a-GaZnO (Ga:Zn = 5:1), O atom (bonded to 2 Ga and 1 Zn; 2.94 Å from the defect) at an O vacancy holding two H (charge +2; as one H on metal and a hydroxyl; the missing O was bonded to 3 Ga; nearest metals Ga at 1.9 Å, Ga at 2.0 Å, Ga at 2.1 Å, Zn at 3.0 Å and Ga at 3.1 Å)
functional: HSE06 on r2SCAN geometries
remark: such values missed their lab check; a learned potential made the glass
¹⁷O C_Q: 6.11 MHz

a-InGaO (In:Ga = 2:1), O atom (bonded to 2 In and 1 Ga; 3.40 Å from the defect) at interstitial H (charge +1; as a hydroxyl; nearest metals In at 2.4 Å, In at 2.4 Å, In at 2.7 Å, Ga at 2.7 Å and Ga at 2.9 Å)
functional: DFT-r2SCAN
remark: such values missed their lab check; a learned potential made the glass
¹⁷O C_Q: 5.11 MHz
electric field gradient asymmetry parameter: 0.59

amorphous In-Ga-Zn oxide (In:Ga:Zn = 1:1:4), O atom (bonded to 2 In and 2 Zn; 2.75 Å from the defect) at an O vacancy (charge 0; the missing O was bonded to 1 In and 2 Zn; nearest metals Zn at 1.6 Å, Zn at 1.7 Å, In at 1.8 Å, Zn at 2.8 Å and In at 3.0 Å)
functional: HSE06 on r2SCAN geometries
remark: such values missed their lab check; a learned potential made the glass
¹⁷O C_Q: 3.06 MHz

a-InZnO (In:Zn = 5:1), O atom (bonded to 2 In and 1 Zn at 1.92 to 2.12 Å), undefected host, quenched structure no. 5
functional: HSE06 on r2SCAN geometries
remark: such values missed their lab check; a learned potential made the glass
¹⁷O C_Q: 4.02 MHz

amorphous In-Ga-Zn oxide (In:Ga:Zn = 3:2:1), O atom (bonded to 3 In and 1 Ga; 3.31 Å from the defect) at an O vacancy (charge +2; the missing O was bonded to 1 Ga and 3 Zn; nearest metals Zn at 2.4 Å, Zn at 2.5 Å, Zn at 2.6 Å, Ga at 2.7 Å and In at 3.1 Å)
functional: HSE06 on r2SCAN geometries
remark: such values missed their lab check; a learned potential made the glass
¹⁷O C_Q: 3.84 MHz

amorphous In-Zn oxide (In:Zn = 2:1), O atom (bonded to 1 In and 3 Zn at 1.93 to 2.24 Å), defect-free, quenched sample 6
functional: DFT-r2SCAN
remark: such values missed their lab check; a learned potential made the glass
¹⁷O C_Q: 1.22 MHz
electric field gradient asymmetry parameter: 0.44

amorphous Ga-Zn oxide (Ga:Zn = 1:2), O atom (bonded to 1 Ga and 2 Zn at 1.85 to 2.00 Å), defect-free, quenched sample 7
functional: HSE06 on r2SCAN geometries
remark: such values missed their lab check; a learned potential made the glass
¹⁷O C_Q: 4.47 MHz

amorphous InGaZnO_x (In/Ga/Zn molar ratio 5/1/3), O atom (bonded to 3 In and 1 Zn; 2.96 Å from the defect) (the lower in coupling of 2 such) at an O vacancy with one H 3.8 Å away (charge -1; as H on metal; the missing O was bonded to 1 Ga and 2 Zn; the metals nearest to the vacant site are In at 1.6 Å, In at 1.8 Å, Zn at 1.9 Å, Zn at 3.5 Å and In at 3.6 Å)
functional: DFT-r2SCAN
remark: such values missed their lab check; a learned potential made the glass; it may ionize in a larger cell; metals trap two of the electrons, and in HSE06 such forms are almost never as stable as charge +1
¹⁷O C_Q: 0.84 MHz
electric field gradient asymmetry parameter: 0.37

amorphous InGaZnO_x (In/Ga/Zn molar ratio 1/2/1), O atom (bonded to 3 In and 1 Zn at 1.96 to 2.39 Å), undefected host, quenched structure no. 8
functional: HSE06 on r2SCAN geometries
remark: such values missed their lab check; a learned potential made the glass; the sign means little, as η is near 1
¹⁷O C_Q: -2.35 MHz

a-InZnO (In:Zn = 1:2), O atom (bonded to 4 In; 2.38 Å from the defect) at interstitial H (charge -1; as a hydroxyl; nearest metals In at 2.5 Å, In at 2.6 Å, In at 2.8 Å, In at 2.9 Å and In at 3.3 Å)
functional: DFT-r2SCAN
remark: such values missed their lab check; a learned potential made the glass; metals trap two of the electrons, and in HSE06 such forms are almost never as stable as charge +1; includes a lasting rearrangement of the glass
¹⁷O C_Q: 1.81 MHz
electric field gradient asymmetry parameter: 0.36

a-InGaO (In:Ga = 1:5), O atom (bonded to 1 In and 2 Ga; 3.19 Å from the defect) at an O vacancy holding one H (charge -1; as H on metal; the missing O was bonded to 1 In and 2 Ga; nearest metals Ga at 1.6 Å, In at 1.7 Å, Ga at 2.2 Å, Ga at 3.3 Å and In at 3.4 Å)
functional: HSE06 on r2SCAN geometries
remark: such values missed their lab check; a learned potential made the glass; metals trap two of the electrons, and in HSE06 such forms are almost never as stable as charge +1; includes a lasting rearrangement of the glass; the sign means little, as η is near 1
¹⁷O C_Q: -6.00 MHz

a-InZnO (In:Zn = 1:1), O atom (bonded to 2 In and 2 Zn at 1.90 to 2.21 Å), undefected host, quenched structure no. 5
functional: HSE06 on r2SCAN geometries
remark: such values missed their lab check; a learned potential made the glass
¹⁷O C_Q: -1.34 MHz

amorphous InGaZnO_x (In/Ga/Zn molar ratio 2/3/1), O atom (bonded to 1 Ga and 2 Zn; 2.76 Å from the defect) at an O vacancy holding one H (charge -1; as H on metal; the missing O was bonded to 2 In and 1 Ga; nearest metals In at 1.6 Å, Ga at 2.4 Å, In at 2.4 Å, Ga at 2.8 Å and Zn at 3.1 Å)
functional: HSE06 on r2SCAN geometries
remark: such values missed their lab check; a learned potential made the glass; metals trap two of the electrons, and in HSE06 such forms are almost never as stable as charge +1
¹⁷O C_Q: 5.63 MHz

a-InZnO (In:Zn = 1:5), O atom (bonded to 3 In and 1 Zn at 1.96 to 2.31 Å), undefected host, quenched structure no. 3
functional: DFT-r2SCAN
remark: such values missed their lab check; a learned potential made the glass
¹⁷O C_Q: 1.79 MHz
electric field gradient asymmetry parameter: 0.61

amorphous InGaZnO4 quenched at 3 K/ps, O atom (bonded to 1 In, 2 Ga and 1 Zn; 3.07 Å from the defect) at an O vacancy holding one H (charge -1; as H on metal; the missing O was bonded to 3 Ga; nearest metals Ga at 1.7 Å, Ga at 2.0 Å, Ga at 2.2 Å, Ga at 3.0 Å and Zn at 3.3 Å)
functional: HSE06 on r2SCAN geometries
remark: such values missed their lab check; a learned potential made the glass; metals trap two of the electrons, and in HSE06 such forms are almost never as stable as charge +1
¹⁷O C_Q: -3.61 MHz

a-GaZnO (Ga:Zn = 1:5), O atom (bonded to 4 Zn; 3.15 Å from the defect) at an O vacancy (charge 0; the missing O was bonded to 5 Zn; nearest metals Zn at 1.9 Å, Zn at 2.0 Å, Zn at 2.1 Å, Zn at 2.4 Å and Zn at 2.6 Å)
functional: LAK on r2SCAN geometries
remark: such values missed their lab check; a learned potential made the glass
¹⁷O C_Q: -1.07 MHz

amorphous InGaZnO_x (In/Ga/Zn molar ratio 10/1/1), O atom (bonded to 4 In; 3.28 Å from the defect) at interstitial H (charge -1; as H on metal; nearest metals Ga at 1.6 Å, In at 2.9 Å, In at 3.1 Å, Zn at 3.2 Å and In at 3.3 Å)
functional: DFT-r2SCAN
remark: such values missed their lab check; a learned potential made the glass; the structure isn't a minimum in HSE06; usually not the lowest form at this charge
¹⁷O C_Q: -2.73 MHz
electric field gradient asymmetry parameter: 0.71

a-InGaO (In:Ga = 1:1), O atom (bonded to 3 In and 1 Ga; to 2 In and 1 Ga without the defect; 3.30 Å from the defect) at an O vacancy with one H 2.1 Å away (charge -1; as H on metal; the missing O was bonded to 2 In and 1 Ga; the metals nearest to the vacant site are Ga at 1.6 Å, In at 2.0 Å, In at 2.2 Å, In at 3.7 Å and Ga at 3.7 Å)
functional: LAK on r2SCAN geometries
remark: such values missed their lab check; a learned potential made the glass; it may ionize in a larger cell; metals trap two of the electrons, and in HSE06 such forms are almost never as stable as charge +1
¹⁷O C_Q: 3.80 MHz

non-crystalline Ga2O3, O atom (bonded to 3 Ga; 3.05 Å from the defect) at an O vacancy (charge 0; the missing O was bonded to 2 Ga; nearest metals Ga at 1.4 Å, Ga at 1.6 Å, Ga at 2.7 Å, Ga at 3.6 Å and Ga at 3.6 Å)
functional: LAK on r2SCAN geometries
remark: such values missed their lab check; a learned potential made the glass
¹⁷O C_Q: 3.58 MHz

a-GaZnO (Ga:Zn = 1:1), O atom (bonded to 2 Ga and 1 Zn at 1.81 to 1.98 Å), undefected host, quenched structure no. 7
functional: DFT-r2SCAN
remark: such values missed their lab check; a learned potential made the glass
¹⁷O C_Q: -4.53 MHz
electric field gradient asymmetry parameter: 0.80

amorphous InGaZnO_x (In/Ga/Zn molar ratio 1/4/1), O atom (bonded to 1 In, 2 Ga and 1 Zn; 2.57 Å from the defect) at an O vacancy (charge +2; the missing O was bonded to 1 In, 2 Ga and 1 Zn; nearest metals Ga at 1.9 Å, Zn at 2.2 Å, In at 2.3 Å, Ga at 2.4 Å and Ga at 3.5 Å)
functional: HSE06 on r2SCAN geometries
remark: such values missed their lab check; a learned potential made the glass; includes a lasting rearrangement of the glass
¹⁷O C_Q: -3.06 MHz

amorphous Ga-Zn oxide (Ga:Zn = 2:1), O atom (bonded to 1 Ga and 2 Zn; 3.74 Å from the defect) at an O vacancy (charge 0; the missing O was bonded to 2 Ga and 1 Zn; nearest metals Ga at 1.5 Å, Ga at 1.6 Å, Zn at 1.6 Å, Zn at 3.7 Å and Ga at 3.8 Å)
functional: LAK on r2SCAN geometries
remark: such values missed their lab check; a learned potential made the glass
¹⁷O C_Q: 6.06 MHz

amorphous InGaZnO_x (In/Ga/Zn molar ratio 2/1/3), O atom (bonded to 2 Ga and 2 Zn at 1.90 to 2.03 Å), undefected host, quenched structure no. 7
functional: HSE06 on r2SCAN geometries
remark: such values missed their lab check; a learned potential made the glass
¹⁷O C_Q: -1.13 MHz

non-crystalline In2O3, O atom (bonded to 4 In; 3.11 Å from the defect) at an O vacancy holding two H (charge 0; as two H on metals; the missing O was bonded to 3 In; nearest metals In at 2.2 Å, In at 2.3 Å, In at 2.4 Å, In at 3.2 Å and In at 3.2 Å)
functional: HSE06 on r2SCAN geometries
remark: such values missed their lab check; a learned potential made the glass
¹⁷O C_Q: 2.53 MHz